{"compound": "Ag7Pb", "space_group": "Fm-3m", "method": "hybrid DFT (HSE06)", "computed band-gap energy [eV]": 0.0}
{"compound": "zinc-blende FeN", "space_group": "F-43m", "method": "hybrid DFT (HSE06)", "computed band-gap energy [eV]": 0.0}
{"compound": "Al1 Cd3 In2", "space_group": "Cmmm", "system": "-3.6% biaxial strain in the (001) plane, other dimensions held", "method": "DFT-PBEsol", "computed band-gap energy [eV]": 0.0}
{"compound": "anti-ThCr2Si2-type Dy₂BiO₂", "system": "at 5 GPa", "experimental value": "Dy2BiO2 (ThCr2Si2 type, I4/mmm) at ambient pressure: band gap 0 eV (a metal, no gap)", "method": "hybrid DFT (HSE06)", "computed band-gap energy [eV]": 0.0}